Hf3Zr (Pmm2), biaxial ε_∥ = +2.4%, (010) plane | PET-OMat-S (machine-learned potential) (remark: without LO-TO splitting) | maximum zone-center phonon frequency (no LO-TO splitting) 136 1/cm
rock-salt TiN (Fm-3m), under biaxial strain of +3% in the (001) plane, other dimensions fixed | MEAM (force field) (remark: without LO-TO splitting) | maximum zone-center phonon frequency (no LO-TO splitting) 564 1/cm
HfZrO4 (R-3m), at p = 1.5 GPa | MACE-MPA-0 (machine-learned potential) (remark: without LO-TO splitting) | maximum zone-center phonon frequency (no LO-TO splitting) 579 1/cm
Hf3Ti2O10 (I4/mmm) | MACE-MPA-0 (machine-learned potential) (remark: without LO-TO splitting) | maximum zone-center phonon frequency (no LO-TO splitting) 680 1/cm